compound & symmetry & case & method & He nearest-neighbour distance in bulk [angstrom] & Lowdin charge of He, bulk [e] & local magnetic moment of He in the bulk host (Hirshfeld partitioning) [Bohr magnetons] \\
\hline
Co & P63/mmc & interstitial He at the basal ⟨a⟩ edge dislocation, Burgers vector 1/3⟨11-20⟩, line along ⟨1-100⟩, glide plane (0001), one defect per 8.7 Å of line & RPBE & 1.72 & 0.12 & 0.01 \\